{"compound": "Fr₂MgH₄", "space_group": "I4/mmm", "method": "PBEsol", "static dielectric constant": 10.1}
{"compound": "Mg₂GaBiO₆", "space_group": "R3", "system": "(101̄0)-plane biaxial strain: -3%", "method": "PBEsol", "static dielectric constant": 13.2}
{"compound": "chalcopyrite BeSiN2", "space_group": "I-42d", "method": "PBEsol", "static dielectric constant": 8.6}
{"compound": "anticotunnite Li₂O", "system": "uniaxial strain ∥ [010]: +1%", "method": "PBEsol", "static dielectric constant": 14.2, "experiment": "unstrained Li2O (Fm-3m): static permittivity = 6 (at 7-15 GHz, before irradiation, microwave cavity perturbation)"}
{"compound": "Na₂LiInBr₂Cl₄", "space_group": "P1", "method": "r2SCAN", "static dielectric constant": 6.5}
{"compound": "NaYSeTe", "space_group": "R3m", "method": "PBEsol", "static dielectric constant": 15.0}
{"compound": "MgHgGe2P4", "space_group": "I-4", "method": "PBEsol", "remark": "doubtful", "static dielectric constant": 15.3}
{"compound": "CaAl2Se4", "space_group": "I-4", "method": "r2SCAN", "static dielectric constant": 9.9}
{"compound": "LaAgOSe", "space_group": "P4/nmm", "system": "+2% uniaxial strain along [001]", "method": "PBEsol", "remark": "doubtful", "static dielectric constant": 22.5}
{"compound": "CuAuV₂O₆", "space_group": "R3", "method": "PBEsol", "remark": "doubtful: it relaxed to a cell whose proportions differ from the given one's by over 8%", "static dielectric constant": 39.6}
{"compound": "Ca2V2O7", "space_group": "P-1", "method": "PBEsol", "static dielectric constant": 14.5}
{"compound": "KAlGeO₄", "space_group": "I4̄", "system": "at the lattice parameters of KAlSiO₄", "method": "r2SCAN+D3(BJ)-ATM", "static dielectric constant": 5.2}